Computed values

## zinc-blende GaAs (#216), point defect Cᵢ, defect charge 0, Cs symmetry, near-C2v geometry
r²SCAN results
remark: the ground state's spin is unsure
defect bond length d_C-As from a single-k-point calculation in the 64-site supercell: 1.838 angstrom
total spin magnetic moment: 2 μ_B